Calculations on the reaction O-[C4H12NSi]* + HfCp(OMe)3 → O-Hf(C5H5)(OMe)2* + [C4H12NSi]OMe (HfCp(OMe)3 = (cyclopentadienyl)trimethoxohafnium) at a full inhibitor layer of bis(dimethylamino)dimethylsilane (bound by SiMe2(NMe2)2 + H* → SiC4H12N* + C2H7N; 2.1 per nm²) on amorphous SiO2 with 4.1 OH/nm² (10 Pa gas pressure, 1.45 nm² cell) with transition-state theory on HSE06-D3(BJ)//r2SCAN+rVV10 (remark: not checked against measurements; an unconfirmed saddle; one patch of a glass that a learned potential made; the separated products may be too high; the slab has a lower form; with estimated vibrations) yield a log10 of the net turnover frequency in s⁻¹ at 150 °C, neglecting competing reactions of -19.2, a log10 of the net turnover frequency in s⁻¹ at 250 °C, neglecting competing reactions of -16.7 and a log10 of the net turnover frequency in s⁻¹ at 350 °C, neglecting competing reactions of -15.0.